Simulation summary

LuMn2AlAs (lutetium manganese aluminum arsenide) (space group I4mm) by DFT (PBEsol) => formation energy -0.43 eV/atom